{"compound": "MoO2(HBr)(NH)Br adsorbed on Mo/N-terminated β-Mo2N(001)", "method": "rev-vdW-DF2", "remark": "some starts fell apart, so it may be short-lived", "length of the Mo–N bond in the adsorbed state [Å]": 1.99, "length of the N–H bond in the adsorbed state [Å]": 1.02, "longest Mo-O bond length in the adsorbate [Å]": 1.92}